Computed values

Crystal  System  Theory  Remark  Result
SiOCH model surface of methylated a-SiO2 (2.8 Si-CH3/nm², 1.4 OH/nm²)  reaction O-H* + NiCp2 → O-Ni(C5H5)* + CpH (NiCp2 = bis(cyclopentadienyl)nickel), 1.45 nm² cell  r2SCAN+rVV10  this method missed its lab check on barriers; one patch of a glass that a learned potential made; the slab may have a lower form  activation barrier (from the adsorbed state) 0.88 eV; transition-state energy (relative to the separated reactants) 0.24 eV
hydroxylated monoclinic ZrO2(-111), with 4.5 bridging OH per nm²  reaction Ru(cymene)(chd) → Ru(cymene)* + chd (Ru(cymene)(chd) = (1,3-cyclohexadiene)(p-cymene)ruthenium), 1.33 nm² cell  HSE06-D3(BJ)//r2SCAN+rVV10  r2SCAN+rVV10 missed its lab check on barriers; a higher saddle may lie on the way; a lower path may exist; an approximate top, which may be no true saddle; crowded by its periodic images; other bonds change too  activation barrier (from the adsorbed state) 2.42 eV; transition-state energy (relative to the separated reactants) 0.94 eV
amorphous HfO2 with 6.7 OH/nm²  reaction O-H* + LaCp3 → O-La(C5H5)2* + CpH (LaCp3 = tris(cyclopentadienyl)lanthanum), 1.19 nm² cell  rev-vdW-DF2//r2SCAN+rVV10  r2SCAN+rVV10 missed its lab check on barriers; one patch of a glass that a learned potential made  activation barrier (from the adsorbed state) 0.44 eV; transition-state energy (relative to the separated reactants) -0.87 eV
bare TiN(100) slab  reaction C2F3O2* → CF3* + CO2 at a full inhibitor layer of CF3COOH (bound by CF3COOH → C2O2F3* + ½ H2; 5.6 per nm²), 1.78 nm² cell  r2SCAN+rVV10  this method missed its lab check on layers' densities and losses; a higher saddle may lie on the way  activation barrier 3.03 eV
amorphous WO3 with an OH density of 4.1 nm⁻², as a model of native W oxide  reaction C6H11O* + H* → C6H12O at a full inhibitor layer of 3-hexyne (bound by hexyne + H* → C6H11*; 2.7 per nm²), 1.46 nm² cell  optB88-vdW//r2SCAN+rVV10  r2SCAN+rVV10 missed its lab check on layers' densities and losses; one patch of a glass that a learned potential made  activation barrier 1.76 eV; reaction energy (to the adsorbed products) 0.49 eV; reaction energy (to the separated products) 2.20 eV; desorption energy of the gaseous product 1.71 eV
(NH2 + H)/Si(100)-(2×1) (1 NH2 and 1 H per dimer, all NH2 on the same side of the row)  reaction Si-H* + MoOCl4 → Si-(MoOCl4·H)*, 1.18 nm² cell  rev-vdW-DF2//r2SCAN+rVV10  r2SCAN+rVV10 missed its lab check on barriers; an electron probably moves on adsorption  activation barrier (from the adsorbed state) 1.00 eV
Cl/NH-terminated β-Si3N4(0001) (6.0 Cl nm⁻², 6.0 NH nm⁻²)  reaction N-H* + RuO4 → N-RuO3(OH)*, 1.50 nm² cell  rev-vdW-DF2//r2SCAN+rVV10  r2SCAN+rVV10 missed its lab check on barriers  activation barrier (from the adsorbed state) 2.99 eV; transition-state energy (relative to the separated reactants) 2.77 eV
amorphous Al2O3 with 7.2 OH/nm²  reaction C6H15Si* + H2 → C6H16Si + H* at a full inhibitor layer of butyl(dimethylamino)dimethylsilane (bound by SiMe2(nBu)(NMe2) + H* → SiC6H15* + C2H7N; 2.7 per nm²), 1.11 nm² cell  rev-vdW-DF2//r2SCAN+rVV10  r2SCAN+rVV10 missed its lab check on layers' densities and losses; one patch of a glass that a learned potential made; the slab has a lower form  activation barrier (from the adsorbed state) 2.30 eV; transition-state energy (relative to the separated reactants) 2.25 eV; reaction energy (from the separated reactants to the adsorbed products) 0.93 eV; reaction energy (from the separated reactants to the separated products) 1.55 eV; desorption energy of the gaseous product 0.62 eV
Si-OH/Ge-H-terminated Si0.5Ge0.5(100), every dimer having OH on its Si and H on its Ge, on alternate sides of the row  reaction Ge-H* + Ru(tmm)(CO)3 → Ge-Ru(CO)3(tmm·H)* (Ru(tmm)(CO)3 = tricarbonyl(trimethylenemethane)ruthenium), 1.22 nm² cell  HSE06-D3(BJ)//r2SCAN+rVV10  r2SCAN+rVV10 missed its lab check on barriers; one random arrangement of the alloy  activation barrier (from the adsorbed state) 1.60 eV; transition-state energy (relative to the separated reactants) 0.93 eV
Ru(0001) (clean surface)  reaction Si(NCO)4 → Si(NCO)3* + NCO*, 1.01 nm² cell  r2SCAN+rVV10  this method missed its lab check on barriers; a lower path may exist  activation barrier (from the adsorbed state) 0.98 eV; transition-state energy (relative to the separated reactants) -1.88 eV
amorphous Si2N2O (1.7 NH2/nm², 3.4 OH/nm², 3.4 NH/nm²)  reaction O-H* + Mo(PhEt)2 → O-Mo(PhEt)(PhEt·H)* (Mo(PhEt)2 = bis(ethylbenzene)molybdenum), 1.18 nm² cell  r2SCAN+rVV10  this method missed its lab check on barriers; a higher saddle may lie on the way; a lower path may exist; an unconfirmed saddle; its edge-sharing tetrahedra may be unusually reactive; one patch of a glass that a learned potential made; the slab has a lower form  activation barrier (from the adsorbed state) 1.43 eV; transition-state energy (relative to the separated reactants) 0.47 eV
amorphous Ta2O5 with 4.7 OH/nm²  reaction O-H* + Ru(cymene)(chd) → O-Ru(cymene)(chd·H)* (Ru(cymene)(chd) = (1,3-cyclohexadiene)(p-cymene)ruthenium), 1.27 nm² cell  ωB97M-V//r2SCAN+rVV10  r2SCAN+rVV10 missed its lab check on barriers; a lower path may exist; one patch of a glass that a learned potential made; the slab has a lower form  activation barrier (from the adsorbed state) 1.08 eV; transition-state energy (relative to the separated reactants) -0.55 eV
W-terminated WC(0001), bare  reaction Hf(NMe2)4 → C8H23HfN4* + H* (by C-H scission; Hf(NMe2)4 = tetrakis(dimethylamido)hafnium) at a full inhibitor layer of aniline (bound by aniline → C6H6N* + ½ H2; 3.4 per nm²), 0.88 nm² cell  r2SCAN+rVV10  not checked against measurements; crowded by its periodic images; from a constrained structure, not a true saddle; the layer has a lower form  activation barrier (from the adsorbed state) 2.28 eV
bare RuO2(110) slab  reaction HfCl4 → HfCl3* + Cl*, 1.18 nm² cell  RPBE//r2SCAN+rVV10  r2SCAN+rVV10 missed its lab check on barriers; its electronic state is in doubt; r2SCAN+rVV10's magnetism here may be an artefact  activation barrier (from the adsorbed state) 0.22 eV; transition-state energy (relative to the separated reactants) -0.87 eV
amorphous MoO3, OH coverage 4.1 nm⁻² (native MoOx model)  reaction C4H10O3P* + H2O → BuPO3H2 + OH* at a full inhibitor layer of butylphosphonic acid (bound by BuPO3H2 + OH* → PC4H10O3* + H2O; 3.4 per nm²), 1.46 nm² cell  ωB97M-V//r2SCAN+rVV10  r2SCAN+rVV10 missed its lab check on layers' densities and losses; from a constrained structure, not a true saddle; one patch of a glass that a learned potential made  activation barrier (from the adsorbed state) 1.40 eV; transition-state energy (relative to the separated reactants) 0.95 eV
native oxide of Co metal (wurtzite CoO(0001) model, 5.7 bridging OH groups per nm²)  reaction C3H9OSi* + H* → C3H10OSi at a full inhibitor layer of (dimethylamino)trimethylsilane (bound by SiMe3(NMe2) + H* → SiC3H9* + C2H7N; 2.8 per nm²), 1.40 nm² cell  rev-vdW-DF2//r2SCAN+rVV10  r2SCAN+rVV10 missed its lab check on layers' densities and losses; the saddle may be that of another motion; this method nearly closes the oxide's gap  activation barrier 0.87 eV